The reaction Zr(OH)2* + F* + H2O(g) → Zr(OH)3* + HF(g) at the added Zr atom (originally bonded to 6 F) on β-ZrF4(100) decorated with a single ZrF4 unit (1.54 nm² cell) was studied in HSE06-D3(BJ)//r2SCAN+rVV10 (remark: not checked against measurements), where its reaction energy for uptake of the ligand equals 0.30 eV.
The reaction Mn(CH3CN)* + CH3CN(g) → Mn(CH3CN)2* at a top Mn atom (originally bonded to 5 Cl) on MnCl2 (10-14) surface (1.58 nm² cell) was studied in HSE06-D3(BJ)//r2SCAN+rVV10 (remark: not checked against measurements; a state may be metastable), where its reaction energy for uptake of the ligand equals -0.55 eV.